DFT results

[AM05] Li₆La₂C₂SeS in #8 (remark: doubtful: it includes the strain energy of another functional's geometry): energy of mixing from Li3LaCS and Li3LaCSe in the P3m1 structure = 2.762 meV/atom